Calculated properties

AgMnTeO6 (space group P-31c); DFT-r2SCAN; atomic volume: 11.7 Å³ per atom
BaSiS3 (space group Pnma); DFT-r2SCAN; density: 3.52 g/cm3; signed distance to the hull of all other phases (positive above): 62 meV atom⁻¹; crystal binding energy relative to isolated atoms: 4.62 eV/atom
magnesium vanadium fluoride (Mg2VF6) (space group P4_2/mnm), (103) face; r2SCAN+U; γ_surf: 0.90 J/m2
bismuth titanium tungsten oxide (Bi2TiWO8) (space group P222_1), H interstitial (H_i); the study of a defect in HSE06 (with r2SCAN's lattice and size correction); interstitial H donor level below the CBM (HSE06): 0.55 eV; deepest defect energy level above the VBM or below the CBM, whichever is closer (DFT-HSE06): 0.55 eV; E_f(H_i⁺, EF = E_VBM) from HSE06 referenced to H2(g): -2.22 eV
magnesium iridium arsenide (Mg4Ir7As6) (space group Im-3m); DFT-r2SCAN; formation enthalpy: -0.50 eV/atom
lithium magnesium zirconium oxide (Li2MgZrO4) (space group I-4m2); DFT-HSE06; theoretical Eg: 4.77 eV
GaSbO3 (space group Pnma); HSE06+D3; atomic volume: 12.0 Å³ per atom
barium hafnium oxide (Ba2HfO4) (space group I4/mmm), (001) face; HSE06, as a correction to r2SCAN; HSE06 E_vac − E_VBM at the most stable surface: 4.51 eV; electron affinity χ calculated with HSE06: -0.34 eV
zirconium ruthenium osmium silicide (Zr2Ru3OsSi2) (space group R3m), (01-18) face; DFT-r2SCAN (remark: may be polar); γ_surf: 2.22 J/m2
Gd3InO6 (space group R-3); DFT-HSE06; theoretical Eg: 4.98 eV
gadolinium nickel oxide (GdNi7O12) (space group Im-3), (110) face; DFT-r2SCAN; γ_surf: 1.79 J/m2
platinum silicide (PtSi2) (space group Fm-3m), (111) face; PET-MAD; non-dissociative H2O adsorption energy for structures optimised and evaluated with a machine-learning interatomic potential: -0.10 eV